DFT results

| crystal | symmetry | method | remark | result |
|---|---|---|---|---|
| CaSn2N2 | R-3m, #166 | SevenNet-l3i5+D3(BJ) (machine-learned potential) | doubtful: it relaxed to a cell whose proportions differ from the given one's by over 8% | elastic constant C44 8.63 GPa; Poisson's ratio (Hill average) 0.388 |
| ScPd2Ga2 | P-3m1 | PET-OMAD-S (machine-learned potential) | - | elastic constant C44 15.39 GPa; Poisson's ratio (Hill average) 0.367; longitudinal speed of sound in a polycrystal 4.543 km/s; transverse speed of sound in a polycrystal 2.084 km/s; elastic Debye temperature 270.4 K |
| SrCaNI | P-3m1 | PET-MAD-S 1.6 (machine-learned potential) | - | elastic constant C44 28.00 GPa; Poisson's ratio (Hill average) 0.235; longitudinal speed of sound in a polycrystal 4.480 km/s; transverse speed of sound in a polycrystal 2.637 km/s; elastic Debye temperature 298.3 K |
| Pt3Li2 | P-3m1, #164 | PET-MAD-S 1.6 (machine-learned potential) | - | elastic constant C44 24.46 GPa; Poisson's ratio (Hill average) 0.306 |
| YGe2NbO8 | I-4m2, #119 | PET-OMat-S (machine-learned potential) | - | elastic constant C44 69.38 GPa; Poisson's ratio (Hill average) 0.313; longitudinal speed of sound in a polycrystal 7.269 km/s; transverse speed of sound in a polycrystal 3.793 km/s; elastic Debye temperature 547.2 K |
| BaMg2Au2 | I4/mmm, #139 | PET-OMat-S (machine-learned potential) | - | elastic constant C44 20.85 GPa; Poisson's ratio (Hill average) 0.333; longitudinal speed of sound in a polycrystal 2.953 km/s; transverse speed of sound in a polycrystal 1.477 km/s; elastic Debye temperature 166.7 K |
| IrAg2CuAl4 | P3m1, #156 | PET-MAD-S 1.6 (machine-learned potential) | - | elastic constant C44 27.01 GPa; Poisson's ratio (Hill average) 0.344; longitudinal speed of sound in a polycrystal 4.851 km/s; transverse speed of sound in a polycrystal 2.363 km/s; elastic Debye temperature 315.7 K |
| Hg4ZnSe5 | R3m, #160 | PBEsol | - | elastic constant C44 14.06 GPa; Poisson's ratio (Hill average) 0.366; longitudinal speed of sound in a polycrystal 3.119 km/s; transverse speed of sound in a polycrystal 1.432 km/s; elastic Debye temperature 158.9 K |
| Mg2HgZnTe4 | P3m1, #156 | PET-OMat-S (machine-learned potential) | - | elastic constant C44 11.61 GPa; Poisson's ratio (Hill average) 0.329; longitudinal speed of sound in a polycrystal 3.253 km/s; transverse speed of sound in a polycrystal 1.641 km/s; elastic Debye temperature 169.4 K |
| Pb4Si3C | P3m1, #156 | PET-OMAD-S (machine-learned potential) | - | elastic constant C44 9.48 GPa; Poisson's ratio (Hill average) 0.341; longitudinal speed of sound in a polycrystal 3.188 km/s; transverse speed of sound in a polycrystal 1.565 km/s; elastic Debye temperature 175.0 K |
| Ba2SH2 | P-3m1, #164 | PET-OMAD-S (machine-learned potential) | - | elastic constant C44 18.59 GPa; Poisson's ratio (Hill average) 0.290; longitudinal speed of sound in a polycrystal 3.790 km/s; transverse speed of sound in a polycrystal 2.061 km/s; elastic Debye temperature 234.5 K |
| InGa5ScN7 | R3m | PET-MAD-S 1.6 (machine-learned potential) | - | elastic constant C44 51.98 GPa; Poisson's ratio (Hill average) 0.303; longitudinal speed of sound in a polycrystal 6.824 km/s; transverse speed of sound in a polycrystal 3.629 km/s; elastic Debye temperature 521.9 K |